Simulation summary

Q: What does PBE give for AlInB10As12 (Cm) (remark: doubtful: it includes the strain energy of another functional's geometry)?
A: The AlB5As6–InB5As6 mixing energy (Pm endmembers as reference) is 1.699 meV per atom.